Within DFT-r2SCAN, an O atom (bonded to 2 In, 1 Ga and 1 Zn; 3.95 Å from the defect) at interstitial H (charge -1; as a hydroxyl; nearest metals In at 2.6 Å, In at 2.6 Å, In at 2.7 Å, Ga at 2.8 Å and In at 2.8 Å) in amorphous In-Ga-Zn oxide (In:Ga:Zn = 2:2:1) (remark: not checked against measurements; a learned potential made the glass; it may ionize in a larger cell; metals trap two of the electrons, and in HSE06 such forms are almost never as stable as charge +1; without the cell's charged background, about 0.2 eV higher per unit of positive charge; with the core hole its sign may differ) is found to have an O 1s binding energy shift in the initial-state approximation, relative to the O mean in the pristine film of 0.35 eV and a defect-induced initial-state shift in the O 1s binding energy of the same atom of 0.03 eV.
An O atom (bonded to 1 In, 2 Ga and 1 Zn; 2.40 Å from the defect) at an O vacancy (charge +2; the missing O was bonded to 1 Ga and 2 Zn; nearest metals Ga at 2.0 Å, Ga at 3.0 Å, Zn at 3.0 Å, Zn at 3.0 Å and Ga at 3.1 Å) in amorphous InGaZnO₄ cooled from the melt at 270 K/ps was studied in DFT-r2SCAN (remark: not checked against measurements; a learned potential made the glass; includes a lasting rearrangement of the glass; without the cell's charged background, about 0.2 eV higher per unit of positive charge; with the core hole its sign may differ), where its O 1s binding energy shift in the initial-state approximation, relative to the O mean in the pristine film equals 0.86 eV and its defect-induced initial-state shift in the O 1s binding energy of the same atom equals 0.41 eV.
Within DFT-r2SCAN, an O atom (neighbours Ga at 1.88 Å (which has 4 O), Ga at 1.91 Å (4 O), Zn at 2.13 Å (4 O), Zn at 2.28 Å (4 O); 2.75 Å from the defect) at interstitial H (charge -1; as H on metal; nearest metals Zn at 1.6 Å, Ga at 2.6 Å, Zn at 2.6 Å, Zn at 3.0 Å and Ga at 3.1 Å) in amorphous Ga-Zn oxide (Ga:Zn = 1:1) (remark: not checked against measurements; a learned potential made the glass; usually not the lowest form at this charge; without the cell's charged background, about 0.2 eV higher per unit of positive charge; with the core hole its sign may differ) is found to have an O 1s binding energy shift in the initial-state approximation, relative to the O mean in the pristine film of -0.07 eV and a defect-induced initial-state shift in the O 1s binding energy of the same atom of -0.46 eV.
An O atom (bonded to 2 In and 2 Zn; 3.13 Å from the defect) at an O vacancy (charge 0; the missing O was bonded to 2 In and 2 Zn; nearest metals Zn at 1.6 Å, In at 2.0 Å, Zn at 2.1 Å, In at 2.3 Å and Zn at 3.4 Å) in amorphous indium zinc oxide with an atomic In:Zn ratio of 1:1 was studied in DFT-r2SCAN (remark: not checked against measurements; a learned potential made the glass; it may ionize in a larger cell; with the core hole its sign may differ), where its O 1s binding energy shift in the initial-state approximation, relative to the O mean in the pristine film equals -0.03 eV and its defect-induced initial-state shift in the O 1s binding energy of the same atom equals -0.02 eV.
Within DFT-r2SCAN, an O atom (bonded to 3 In and 1 Zn; 3.30 Å from the defect) at an O vacancy (charge +2; the missing O was bonded to 2 In, 1 Ga and 1 Zn; nearest metals Zn at 2.2 Å, Ga at 2.4 Å, In at 2.4 Å, In at 2.6 Å and Zn at 3.5 Å) in amorphous oxide with a metal composition of In:Ga:Zn = 2:1:1 (remark: not checked against measurements; a learned potential made the glass; without the cell's charged background, about 0.2 eV higher per unit of positive charge; with the core hole its sign may differ) is found to have an O 1s binding energy shift in the initial-state approximation, relative to the O mean in the pristine film of 0.22 eV and a defect-induced initial-state shift in the O 1s binding energy of the same atom of -0.03 eV.
Within DFT-r2SCAN, an O atom (bonded to 3 In; 2.76 Å from the defect) at interstitial H (charge -1; as H on metal; nearest metals In at 1.8 Å, In at 2.1 Å, Zn at 2.5 Å, Ga at 2.5 Å and Zn at 3.2 Å) in amorphous oxide with a metal composition of In:Ga:Zn = 4:2:3 (remark: not checked against measurements; a learned potential made the glass; usually not the lowest form at this charge; without the cell's charged background, about 0.2 eV higher per unit of positive charge; with the core hole its sign may differ) is found to have an O 1s binding energy shift in the initial-state approximation, relative to the O mean in the pristine film of -0.47 eV and a defect-induced initial-state shift in the O 1s binding energy of the same atom of -0.31 eV.
Within DFT-r2SCAN, an O atom (bonded to 3 Ga; 3.87 Å from the defect) at interstitial H (charge -1; as a hydroxyl; nearest metals Ga at 2.3 Å, Zn at 2.5 Å, Ga at 2.6 Å, In at 2.8 Å and In at 2.8 Å) in amorphous oxide with a metal composition of In:Ga:Zn = 3:2:1 (remark: not checked against measurements; a learned potential made the glass; metals trap two of the electrons, and in HSE06 such forms are almost never as stable as charge +1; includes a lasting rearrangement of the glass; without the cell's charged background, about 0.2 eV higher per unit of positive charge; with the core hole its sign may differ) is found to have an O 1s binding energy shift in the initial-state approximation, relative to the O mean in the pristine film of 0.04 eV and a defect-induced initial-state shift in the O 1s binding energy of the same atom of -0.17 eV.
An O atom (bonded to 2 In and 1 Ga; to 2 In and 2 Ga without the defect; 2.46 Å from the defect) at an O vacancy (charge +2; the missing O was bonded to 1 In and 2 Ga; nearest metals Ga at 1.7 Å, Ga at 2.1 Å, In at 2.8 Å, Zn at 3.0 Å and Ga at 3.4 Å) in amorphous In-Ga-Zn oxide (In:Ga:Zn = 1:4:1) was studied in DFT-r2SCAN (remark: not checked against measurements; a learned potential made the glass; without the cell's charged background, about 0.2 eV higher per unit of positive charge; with the core hole its sign may differ), where its O 1s binding energy shift in the initial-state approximation, relative to the O mean in the pristine film equals -0.39 eV and its defect-induced initial-state shift in the O 1s binding energy of the same atom equals -0.14 eV.
An O atom (of a hydroxyl; neighbours Ga at 2.04 Å (which has 5 O), In at 2.28 Å (5 O), In at 2.34 Å (6 O); H at 0.979 Å; 0.98 Å from the defect) at interstitial H (charge +1; as a hydroxyl; nearest metals Ga at 2.5 Å, Zn at 2.6 Å, In at 2.7 Å, In at 2.9 Å and In at 3.1 Å) in amorphous In-Ga-Zn oxide (In:Ga:Zn = 3:1:1) was studied in DFT-r2SCAN (remark: not checked against measurements; a learned potential made the glass; without the cell's charged background, about 0.2 eV higher per unit of positive charge; with the core hole its sign may differ), where its O 1s binding energy shift in the initial-state approximation, relative to the O mean in the pristine film equals 1.36 eV and its defect-induced initial-state shift in the O 1s binding energy of the same atom equals 1.40 eV.
An O atom (of a hydroxyl; neighbours Zn at 2.07 Å (which has 4 O), Zn at 2.13 Å (4 O), Zn at 2.24 Å (4 O); H at 0.988 Å; 0.99 Å from the defect) at interstitial H (charge -1; as a hydroxyl; nearest metals Zn at 2.2 Å, Zn at 2.4 Å, Zn at 2.4 Å, Zn at 2.4 Å and Zn at 2.4 Å) in amorphous indium zinc oxide with an atomic In:Zn ratio of 1:3 was studied in DFT-r2SCAN (remark: not checked against measurements; a learned potential made the glass; it may ionize in a larger cell; metals trap two of the electrons, and in HSE06 such forms are almost never as stable as charge +1; without the cell's charged background, about 0.2 eV higher per unit of positive charge; with the core hole its sign may differ), where its O 1s binding energy shift in the initial-state approximation, relative to the O mean in the pristine film equals 0.79 eV and its defect-induced initial-state shift in the O 1s binding energy of the same atom equals 0.72 eV.
An O atom (bonded to 2 In, 1 Ga and 1 Zn; 3.12 Å from the defect) at an O vacancy holding two H (charge 0; as two H on metals; the missing O was bonded to 3 In and 1 Zn; nearest metals In at 1.9 Å, In at 2.5 Å, In at 2.5 Å, Zn at 2.6 Å and In at 3.6 Å) in amorphous In-Ga-Zn oxide (In:Ga:Zn = 5:1:3) was studied in DFT-r2SCAN (remark: not checked against measurements; a learned potential made the glass; with the core hole its sign may differ), where its O 1s binding energy shift in the initial-state approximation, relative to the O mean in the pristine film equals 0.28 eV and its defect-induced initial-state shift in the O 1s binding energy of the same atom equals -0.12 eV.
An O atom (bonded to 4 In; 3.53 Å from the defect) at an O vacancy (charge 0; the missing O was bonded to 4 In; nearest metals In at 1.6 Å, In at 2.1 Å, In at 2.1 Å and In at 2.7 Å) in In₂O₃ in the amorphous phase was studied in DFT-r2SCAN (remark: not checked against measurements; a learned potential made the glass; it may ionize in a larger cell; with the core hole its sign may differ), where its O 1s binding energy shift in the initial-state approximation, relative to the O mean in the pristine film equals 0.47 eV and its defect-induced initial-state shift in the O 1s binding energy of the same atom equals -0.33 eV.
An O atom (bonded to 1 In and 2 Ga; 2.44 Å from the defect) at interstitial H (charge -1; as a hydroxyl; nearest metals Ga at 2.4 Å, Zn at 2.6 Å, In at 2.9 Å, Zn at 3.0 Å and Zn at 3.0 Å) in amorphous oxide with a metal composition of In:Ga:Zn = 1:3:2 was studied in DFT-r2SCAN (remark: not checked against measurements; a learned potential made the glass; metals trap two of the electrons, and in HSE06 such forms are almost never as stable as charge +1; includes a lasting rearrangement of the glass; without the cell's charged background, about 0.2 eV higher per unit of positive charge; with the core hole its sign may differ), where its O 1s binding energy shift in the initial-state approximation, relative to the O mean in the pristine film equals 0.14 eV and its defect-induced initial-state shift in the O 1s binding energy of the same atom equals 0.22 eV.
An O atom (bonded to 3 In; 3.46 Å from the defect) at an O vacancy (charge 0; the missing O was bonded to 4 In; nearest metals In at 1.9 Å, In at 2.1 Å, In at 2.3 Å, In at 2.3 Å and In at 3.4 Å) in amorphous In-Ga-Zn oxide (In:Ga:Zn = 10:1:1) was studied in DFT-r2SCAN (remark: not checked against measurements; a learned potential made the glass; with the core hole its sign may differ), where its O 1s binding energy shift in the initial-state approximation, relative to the O mean in the pristine film equals -0.28 eV and its defect-induced initial-state shift in the O 1s binding energy of the same atom equals -0.14 eV.
An O atom (bonded to 2 In and 1 Ga; 3.60 Å from the defect) at an O vacancy (charge 0; the missing O was bonded to 1 In and 2 Ga; nearest metals Ga at 1.5 Å, Ga at 1.5 Å, In at 2.3 Å, Ga at 2.7 Å and Ga at 3.5 Å) in amorphous oxide with a metal composition of In:Ga:Zn = 2:3:1 was studied in DFT-r2SCAN (remark: not checked against measurements; a learned potential made the glass; with the core hole its sign may differ), where its O 1s binding energy shift in the initial-state approximation, relative to the O mean in the pristine film equals 0.32 eV and its defect-induced initial-state shift in the O 1s binding energy of the same atom equals 0.08 eV.
An O atom (bonded to 2 In and 1 Ga; 3.40 Å from the defect) at an O vacancy holding two H (charge 0; as two H on metals; the missing O was bonded to 1 In and 3 Ga; nearest metals Ga at 2.1 Å, Ga at 2.1 Å, In at 2.3 Å, Ga at 2.8 Å and In at 3.5 Å) in amorphous indium gallium oxide with an atomic In:Ga ratio of 1:5 was studied in DFT-r2SCAN (remark: not checked against measurements; a learned potential made the glass; with the core hole its sign may differ), where its O 1s binding energy shift in the initial-state approximation, relative to the O mean in the pristine film equals -0.26 eV and its defect-induced initial-state shift in the O 1s binding energy of the same atom equals 0.05 eV.